{"formula": "trigonal La2Y3LuO9", "sg": "#156", "xc": "SevenNet-0 (machine-learned potential)", "GH [GPa]": 26.23, "polycrystalline Young's modulus (Hill) [GPa]": 73.72, "elastic stiffness coefficient c11 [GPa]": 200.9, "elastic stiffness coefficient c12 [GPa]": 137.7, "elastic stiffness coefficient c13 [GPa]": 91.04, "elastic stiffness coefficient c33 [GPa]": 153.9}